Computed values

Compound; System; Theory; Remark; Nuclear quadrupole interaction constant C_Q(¹¹⁵In) [MHz]; Quadrupole asymmetry parameter η
amorphous In-Ga oxide (In:Ga = 1:1); "In atom (bonded to 6 O; to 5 O without the defect; 3.46 Å from the defect) at an O vacancy (charge 0; the missing O was bonded to 1 In and 2 Ga; nearest metals In at 1.3 Å, Ga at 1.6 Å, In at 3.5 Å, Ga at 3.5 Å and Ga at 3.5 Å)"; DFT (r2SCAN); "such values missed their lab check, which had only other elements; a learned potential made the glass; includes a lasting rearrangement of the glass"; 257; 0.76